DFT results

Calculations on Ru on the W site at the coincidence interface between tetragonal WSi2(110) and N-terminated TiN(111) (area per solute 0.71 nm², supercell with 4:9 surface cells, rotation angle 0.2°, in-plane strains in TiN of 1.2% and 0.4%) with DFT (PBEsol) (remark: not checked against measurements; an idealized interface, with no sites tried inside the TiN) yield a minimum segregation energy over all sites, relative to a substitutional site in bulk WSi2 (negative if bound) of -1.38 eV.
Calculations on substitutional Mg on Si sites at the (114)[1-10] symmetric tilt grain boundary of C11b-WSi2 (Si substitutional site, 0.2 Å off the boundary plane, 1 solute/0.82 nm²) with r2SCAN meta-GGA (remark: not checked against measurements) yield an E_seg relative to a substitutional site in bulk WSi2 (negative if bound) of -0.02 eV.